First-principles data

Formula & Space group & Case & Functional & Result \\
\hline
CoNi$_{2}$ & - & (001)-cut slab, around 12 Å thick, {111} surface in the parent cubic setting, substitutional Fe on the outermost Ni sites & DFT-r2SCAN & DOS within ~0.2 eV of E$_{F}$ 0.834 states/eV per atom; near-E$_{F}$ spin polarization -68.66 %; largest local magnetic moment (spin contribution) 3.012 Bohr magnetons \\
orthorhombic Y$_{3}$AlSe$_{2}$(001) & Immm & slab thickness = 19.0 Å & DFT-r2SCAN & DOS within ~0.2 eV of E$_{F}$ 0.233 states/eV per atom \\
orthorhombic PdNi$_{2}$(100) & Immm & slab thickness = 6.5 Å & DFT-PBEsol & DOS within ~0.2 eV of E$_{F}$ 1.805 states/eV per atom; near-E$_{F}$ spin polarization -75.87 %; largest local magnetic moment (spin contribution) 0.809 Bohr magnetons \\
orthorhombic Ag$_{3}$TeSe$_{4}$(010) & Pmn2$_{1}$ & slab thickness = 14.5 Å & DFT-HSE06 & DOS within ~0.2 eV of E$_{F}$ 0.317 states/eV per atom \\
tetragonal WTiO$_{4}$(110) & I4$_{1}$md & slab thickness = 11.9 Å & DFT-PBEsol & DOS within ~0.2 eV of E$_{F}$ 0.507 states/eV per atom \\
triclinic SrCa$_{3}$Rh(001) & P$\bar{1}$ & slab thickness = 7.0 Å & DFT-r2SCAN & DOS within ~0.2 eV of E$_{F}$ 0.705 states/eV per atom \\
HfWSi & - & (100)-cut slab, roughly 10 Å in thickness, outermost Hf sites occupied by Ta & DFT-PBEsol & DOS within ~0.2 eV of E$_{F}$ 0.684 states/eV per atom \\
monoclinic Pd$_{2}$Au$_{6}$Al(110) & C2/m & slab thickness = 8.7 Å & DFT-PBEsol & DOS within ~0.2 eV of E$_{F}$ 0.412 states/eV per atom \\
SrMgPt2Sn & I-4m2 & - & DFT-PBEsol & DOS within ~0.2 eV of E$_{F}$ 0.443 states/eV per atom; isotropic shear modulus μ (Hill approximation) 27.41 GPa; Young's modulus (Voigt–Reuss–Hill average) 74.75 GPa; elastic tensor component C$_{11}$ 113.2 GPa; elastic tensor component C$_{12}$ 68.29 GPa; elastic tensor component C$_{13}$ 81.10 GPa \\
Sc2ZrN3 & - & (001) film, about 10 Å thick ({110} on the underlying cubic axes) & DFT (LDA) & DOS within ~0.2 eV of E$_{F}$ 0.269 states/eV per atom \\
tetragonal PdNi$_{4}$Cu$_{4}$ & I4/mmm & - & PBEsol+SOC & DOS within ~0.2 eV of E$_{F}$ 1.183 states/eV per atom; largest local magnetic moment (spin contribution) 0.288 Bohr magnetons; magnitude of the largest atomic orbital magnetic moment 0.029 Bohr magnetons \\
Ba2SrReO6 & C2/m & (010) surface, 11.9 Å film & HSE03 & DOS within ~0.2 eV of E$_{F}$ 0.431 states/eV per atom \\
tetragonal TiNiAl$_{2}$(110) & P4/mmm & slab thickness = 6.0 Å & DFT-PBEsol & DOS within ~0.2 eV of E$_{F}$ 0.965 states/eV per atom \\
CaHfIr & P4/nmm & (100) surface, 9.0 Å film & vdW-DF-C09 & DOS within ~0.2 eV of E$_{F}$ 0.945 states/eV per atom \\
orthorhombic Hf$_{2}$ZrTaSi$_{2}$(110) & Fmm2 & slab thickness = 8.9 Å & DFT-r2SCAN & DOS within ~0.2 eV of E$_{F}$ 0.798 states/eV per atom \\
rhombohedral RuNi$_{2}$Cu$_{2}$ & R$\bar{3}$m & - & DFT-PBEsol & DOS within ~0.2 eV of E$_{F}$ 0.880 states/eV per atom \\